Computed values

crystal; system; theory; partial charge on Cd from IAO population analysis [e]; IAO charge on the (2R,3R)-tartrate ligand [e]; average H2O ligand charge (IAO) [e]; partial charge on the most positive H atom from intrinsic atomic orbital analysis [e]
Cd(C₄H₅O₆)(H₂O)₆⁺ (aq); "capped trigonal prismatic, singlet, ligand bound by 1 carboxyl O, protonated at alcohol O ×2 and carboxyl O; ligand, in any protonation state: L-tartrate"; ωB97M-V/SMD//B3LYP-D4 with no outer waters; 1.59; -0.71; 0.02; 0.434